DFT results

(110) Fe5PtPd3Ni surface (P4mm, no. 99), t_film = 7.5 Å | DFT (PBEsol) | electronic DOS in a window of about ±0.2 eV centered on the Fermi energy 0.955 states/eV per atom | near-E_F spin polarization -64.84 % | maximum local spin moment 3.170 μB
MgZn2WN4 (I-42m, no. 121) | DFT (r2SCAN) | CBM effective mass 0.65 m0
Rh2ZnGe (Fm-3m, no. 225) | OFR2 | electronic DOS in a window of about ±0.2 eV centered on the Fermi energy 0.489 states/eV per atom | mean Fermi speed 4.041 10⁵ m/s
(110) Zr2RuZn surface (P4/mmm, no. 123), t_film = 6.9 Å | DFT (r2SCAN) | γ_surf 1.80 J/m²